Simulation summary

We ran HSE06-D3//r²SCAN+rVV10 on HfCp(NMe2)3 adsorbed on bare β-Ga2O3(010) (coverage 0.73 per nm², intact) (remark: not checked against measurements; partly dissociated, with a bond stretched by over 18%; the surface is metastable, as it has a lower form; a bond of the surface opens) and found that its adsorption energy (negative if bound) is -4.11 eV.
When the reaction MoOCl3* + H2 → MoHCl3(OH)* on amorphous Al2O3 with 7.2 OH per nm², carrying the product of O-H* + MoOCl4 → O-MoOCl3* + HCl (1.11 nm² cell, gas at 10 Pa) is calculated with transition-state theory on r²SCAN+rVV10 (remark: not checked against measurements; one patch of a glass that a learned potential made; the product can fall back, so it assumes a further step that takes 1 s; the slab has a lower form; with estimated vibrations), the log10 of the net rate per site in s⁻¹, ignoring competing reactions (150 °C) is -18.7, the log10 of the net rate per site in s⁻¹, ignoring competing reactions (250 °C) is -15.2, the log10 of the net rate per site in s⁻¹, ignoring competing reactions (350 °C) is -14.5 and the log10 of the net rate per site in s⁻¹, ignoring competing reactions (450 °C) is -14.2.
When RuO4* → RuO3* + O* on Ru(10-15) precovered with 8.9 O/nm² (1.35 nm² cell) is calculated with harmonic transition-state theory on RPBE//rev-vdW-DF2 (remark: the layer rearranges into a higher form than its reference, and a lower one may exist; the barrier may be too high, as the path starts above the reactants' lowest state; the search may have missed a lower arrangement of the layer; the saddle is mainly another motion than the bond's breaking; may be too fast, as any rise to the separated fragments isn't counted), the log10 of the forward rate constant in s⁻¹ (200 °C) is 8.0, the log10 of the forward rate constant in s⁻¹ (300 °C) is 8.9 and the log10 of the forward rate constant in s⁻¹ (400 °C) is 9.5.
We ran r²SCAN+rVV10 on perovskite SrTiO3:Ca (4 Ca_Sr per 8 f.u.) (one quasi-random cell, (001) film at 0% biaxial strain, space group Pm, pseudocubic axes a ≤ b) (remark: this method missed its lab check; the perovskite cell's tilts and polarity may come from its cation order; for one orientation of the dopants; the cell is polar, so this may be a frozen ferroelectric's response; r2SCAN+rVV10 missed a lab check of how strain shifts anatase's soft mode; omits the quantum motion that keeps real SrTiO3 non-polar) and found that its soft-mode frequency along a is 48 cm-1, its soft-mode frequency along b is 30 cm-1, its soft-mode frequency along c is 97 cm-1, its soft-mode share of the ionic permittivity along a is 0.10, its soft-mode share of the ionic permittivity along b is 0.89 and its soft-mode share of the ionic permittivity along c is 0.54.
When the band of the Mo-O stretch of O bonded to Mo and Si (mixed with the skeletal bend at Si bonded to O and three Si; one mode per cell) at the reacting site after the step MoO2Cl2 → MoO2Cl* + Cl* on bare p(2x2) Si(100) slab with buckled Si–Si dimers (1.2 nm² cell) is calculated with r²SCAN+rVV10 (remark: not checked against measurements; this method's intensities are noisy on Si and Ge, and weak ones by twofold or more; the product may have lower forms), the infrared intensity (per cell, field normal to the surface) is 0.2 km/mol.
When the isolated neutral He–Rb diatomic system (lowest electronic state found, spin-unrestricted) is calculated with scalar-relativistic r²SCAN, the expectation value of S² (2.2 Å apart) is 0.75, the expectation value of S² (2.4 Å apart) is 0.75, the expectation value of S² (2.6 Å apart) is 0.75, the expectation value of S² (2.8 Å apart) is 0.75, the expectation value of S² (3 Å apart) is 0.75 and the expectation value of S² (3.25 Å apart) is 0.75.
When the second intermediate in the aqueous oxidation of the Si-Sn bond of SiF3-SnH3 (a cluster model of SiGeSn) by HO2⁻ (3 further explicit waters, etchant at 1 mol/L, multistep oxidation; at this point: with the bond broken and a new group on the center) is calculated with B3LYP-D4/C-PCM, the Si-Sn distance (bond to the leaving group) is 4.604 Å, the Si-O distance (new bond) is 1.575 Å and the angle between the new bond and the bond to the leaving group is 92 degrees.
We ran r²SCAN on r²SCAN+rVV10 geometries on a surface O atom (bonded to 2 Ti, and to Mo of the adsorbate; level with the adsorbate-free surface's top heavy atom; one of 2 alike) beside the adsorbed product of the step MoO2Cl2 → MoO2Cl* + Cl* on clean rutile TiO2(110) (coverage 0.87 per nm²) (remark: the product may have lower forms) and found that its Bader charge of O (ground state) is -1.15 e, its Bader charge of O (with the core hole, counting its charge) is -0.76 e and its range of the initial-state O 1s shifts over the like atoms (highest less lowest) is 0.28 eV.
We ran LDA on Y/Si co-doped HfO2 (6.25/3.12 cat.%, antipolar o-phase, Pbca) with 1.56% of its O sites vacant for charge balance (stress-free, one quasi-random Hf29Y2SiO63 cell) (remark: not checked against measurements) and found that its shortest edge of the pseudocubic cell is 4.966 Å, its middle edge of the pseudocubic cell is 5.018 Å and its longest edge of the pseudocubic cell is 5.171 Å.
We ran PBE0-D3(BJ)//ωB97X-D3(BJ) on the gas-phase dissociative ionization e⁻ + EtPO3H2 → CH2P(O)(OH)2⁺ (rearranged) + CH3 + 2 e⁻ (parent molecule: ethylphosphonic acid) (remark: not checked against measurements) and found that its thermochemical threshold energy at 0 K is 11.96 eV.
We ran harmonic transition-state theory on rev-vdW-DF2 on the reaction acac* → CH3CCHC(CH3)O* + O* on Al/Ir-terminated IrAl(110) (acac: acetylacetonate) (remark: this method missed its lab check on barriers) and found that its log10 of the forward rate constant in s⁻¹ (200 °C) is 9.6, its log10 of the forward rate constant in s⁻¹ (300 °C) is 10.2, its log10 of the forward rate constant in s⁻¹ (400 °C) is 10.6 and its log10 of the backward rate constant in s⁻¹ (300 °C, per site at unit coverages) is 6.8.
When Co substituting for Al at the Σ3 (111)[1-10] symmetric tilt grain boundary in CsCl-type RuAl (3.24 solute atoms per nm²) is calculated with PBEsol + Landauer transport (remark: the same calculation in r2SCAN missed its lab check on pure metals' clean boundaries; what a magnetic solute adds depends strongly on the functional; the functionals differ on the solute's moment; may not be converged), the specific resistance of one spin channel alone (spin up) is 4.38 fΩ m² and the specific resistance of one spin channel alone (spin down) is 3.49 fΩ m².
We ran PBEsol + Boltzmann transport with a constant relaxation time on SrCd2Ge2 (I4/mmm) (r2SCAN structure) (remark: the same calculation in r2SCAN missed its lab check on Hall coefficients for a constant mean free path; the mean Hall coefficient's sign depends on the scattering that is assumed) and found that its ordinary weak-field Hall coefficient at 295 K (negative if electron-like) (field along a) is 7.08 ×10⁻¹⁰ m³/C, its ordinary weak-field Hall coefficient at 295 K (negative if electron-like) (field along c) is 4.76 ×10⁻¹⁰ m³/C and its ordinary weak-field Hall coefficient at 295 K (negative if electron-like) (averaged over directions) is 6.31 ×10⁻¹⁰ m³/C.
When gaseous RuO2Br2 (name: dibromodioxoruthenium) is calculated with B2GP-PLYP-D3(BJ)//ωB97X-D3(BJ) (remark: not checked against measurements; spin-contaminated), the vertical ionization energy is 10.83 eV and the adiabatic ionization energy is 10.57 eV.
We ran PBE0-D3(BJ) on gaseous AlH2I and found that its Al-H distance (centre to ligand) is 1.575 Å, its Al-I distance (centre to ligand) is 2.473 Å, its intrinsic atomic orbital charge on the central Al is 0.65 e and its Bader charge on the central Al is 2.20 e.
When subsurface interstitial O under the Si-terminated MnP-type RhSi(011) surface (axes b < a < c, 1.3 O atoms/nm², most stable site up to 2.15 Å deep) is calculated with BEEF-vdW on rescaled rev-vdW-DF2 geometries (remark: the same calculation in rev-vdW-DF2 missed its lab check on pure metals), the absorption energy (O taken from gaseous H2O minus H2, negative if exothermic) is 2.07 eV and the energy relative to O on the surface is 1.92 eV.
We ran ωB97X-D3(BJ) on an intermediate of the gas-phase ligand exchange RhCl(CO)2 + AlI3 → RhI(CO)2 + AlClI2 (singlet, with both the old and the new bonds) and found that its Rh-Cl distance (bond that the reaction breaks) is 2.43 Å, its Rh-Cl Mayer bond order (bond that the reaction breaks) is 0.46, its Al-I distance (bond that the reaction breaks) is 2.58 Å, its Al-I Mayer bond order (bond that the reaction breaks) is 0.73, its Rh-I distance (bond that the reaction forms) is 2.66 Å and its Rh-I Mayer bond order (bond that the reaction forms) is 0.60.
We ran rev-vdW-DF2//r²SCAN+rVV10 on the reaction O-H* + Hf(OtBu)4 → O-Hf(OtBu)3* + tBuOH (Hf(OtBu)4 = tetrakis(tert-butoxo)hafnium) on a-WO3 with 4.1 OH/nm² (W native oxide model) (1.46 nm² cell) (remark: not checked against measurements; one patch of a glass that a learned potential made) and found that its reaction energy (from the separated reactants to the adsorbed products) is -1.75 eV, its reaction energy (from the separated reactants to the separated products) is -0.56 eV and its desorption energy of the gaseous product is 1.19 eV.
When the reaction HBr(g) → HBr(surface, split or whole) on originally adsorbate-free amorphous HfO2 following an uptake of 5.0 HBr per nm² (1.20 nm² cell) is calculated with HSE06//r²SCAN+rVV10 (remark: not checked against measurements; a rebuilt layer, which a real surface needn't reach; one patch of a glass that a learned potential made), the mean reaction energy (from zero up to this coverage) is -1.34 eV and the mean reaction energy (from 2.5 per nm² up to this coverage) is -0.86 eV.
When the aqueous oxidation of the Si-Si bond of Si(OH)-Si at a corner of a ten-atom cage cut from silicon and capped with H, as on a (111) face (a cluster model of silicon) by peracetic acid (3 further explicit waters, etchant at 1 mol/L, multistep oxidation) is calculated with r²SCAN-D4/SMD//B3LYP-D4 (remark: this method missed its lab check), the Gibbs energy barrier at 25 °C (largest rise from the reactants or any minimum reached first) is 65.6 kJ/mol and the log10 of the Eyring rate per bond in s⁻¹ (25 °C, 1 mol/L of etchant) is 1.3.
We ran LDA on GaN, layered hexagonal, buckling suppressed by constraint, cation-site dopants Sr (12.5%) and Ti (12.5%) (stress-free, one quasi-random Ga36Sr6Ti6N48 cell) (remark: not checked against measurements) and found that its lattice constant a is 3.417 Å and its lattice constant c is 4.658 Å.
When the reaction CH3CH(CH3)OH* → CH3CH(CH3)O* + H* on W(110) is calculated with rev-vdW-DF2 (remark: this method missed its lab check), the activation barrier from the adsorbed reactant is 0.29 eV and the energy of the transition state relative to the gas-phase reactant is -0.75 eV.
We ran rev-vdW-DF2 on the sublimation In2(OtBu)6(s) → In2(OtBu)6(g) (molecular crystal, space group P-1, 1 formula unit per primitive cell, an ordered model of a disordered crystal) (remark: this method missed its lab check on differences between like compounds; probably too high, as the crystal has no thermal expansion or disorder; a very soft mode may overstate the entropy and pressure) and found that its sublimation entropy at 298 K and 1 bar is 274 J/(mol K).
We ran optB88-vdW//rev-vdW-DF2 on Al(CH3CH(CH2)CH3)Br adsorbed on Al-terminated γ-TiAl(110) (remark: the same calculation in rev-vdW-DF2 missed its lab check) and found that its formation energy (against Al(s), HBr(g), CH4(g) and H2(g)) is -0.20 eV.
We ran rev-vdW-DF2 on an ordered monolayer of C6H6O (R-OH → RO* + H*, R = phenyl, H* on a surface anion) on bare (111)-oriented Cu2O surface (3.23 molecules per nm², 1 per cell) (remark: this kind of calculation missed its lab check; a non-stoichiometric surface may be more stable; includes a rearrangement of the surface) and found that its monolayer thickness (from the uncoated surface's top atom to the molecules', not counting H) is 3.5 Å.
When a surface Si atom (bonded to 3 N, and to O of the adsorbate; 0.1 Å below the adsorbate-free surface's top heavy atom) beside reacted atomic O (turned into OH (with H from the slab, on Si)) on β-Si3N4(0001) with 6.0 Si-H and 6.0 NH per nm² (coverage 0.67 per nm²) is calculated with r²SCAN ΔSCF on r²SCAN+rVV10 geometries (remark: its lab check passed, but had no case like this; other products may be lower), the core-level Si 2p3/2 binding energy (from the vacuum level of the adsorbate-free surface, calibrated to one measured line) is 105.84 eV, the core-level Si 2p3/2 binding-energy shift (relative to the substrate's own line) is 0.22 eV, the initial-state part of the Si 2p3/2 shift (relative to the substrate's own line) is -0.14 eV and the final-state (screening) part of the Si 2p3/2 shift (relative to the substrate's own line) is 0.36 eV.
When the reaction O(g) → O(surface) on hydrogen-terminated (100) surface of Si0.5Ge0.5 in the 2×1 reconstruction, each dimer atom singly capped, following adsorption of 6.5 oxygen atoms per square nanometer (1.23 nm² cell) is calculated with rev-vdW-DF2//r²SCAN+rVV10 (remark: r2SCAN+rVV10 missed its lab check on metals; a rebuilt layer, which a real surface needn't reach; one random arrangement of the alloy), the mean reaction energy (from zero up to this coverage) is -6.73 eV.
When a vacuum-separated ZrO2 (112) slab containing 5 cation planes and constructed from the tetragonal structure (space group P42/nmc) (indexed on a 3.6 × 3.6 × 5.2 Å cell, bare, held to its symmetry) is calculated with r²SCAN on r²SCAN+rVV10 geometries (remark: not checked against measurements), the energy of the crystal that it was cut from relative to the bulk monoclinic (P21/c) phase is 79.8 meV per cation.
We ran PW6B95-D3(BJ)//ωB97X-D3(BJ) on the gas-phase ligand exchange Cu(iPr-amd) + SiH2Cl2 → CuCl + SiH2ClN(C(CH3)(NCH(CH3)2))(CH(CH3)2) (iPr-amd: N,N'-diisopropylacetamidinate) (remark: not checked against measurements) and found that its reaction enthalpy at 298 K is -51.9 kJ/mol.
When the reaction Ti(N(CH3)2)3(Cp)* → Ti(cyclo[CCHCHCHCH])(N(CH3)2)3* + H* on N/Ti-terminated TiN(100) is calculated with r²SCAN+rVV10//rev-vdW-DF2 (remark: the same calculation in rev-vdW-DF2 missed its lab check), the activation barrier from the adsorbed reactant is 0.60 eV and the energy of the transition state relative to the gas-phase reactant is -0.53 eV.
We ran rev-vdW-DF2 on Ta(CH3)3Cl2 on Al-terminated Al3Ta(110) (remark: an adsorbed state has a lower form, perhaps behind a barrier) and found that its shortest bond from adsorbate Cl to surface Al is 2.65 Å, its longest Ta-C bond length within the adsorbate is 2.15 Å and its longest Ta-Cl bond length within the adsorbate is 2.42 Å.
When YPd (Cmcm) (axes a < c < b) is calculated with RPBE, the lattice constant a is 3.781 Å, the lattice constant b is 10.664 Å and the lattice constant c is 4.626 Å.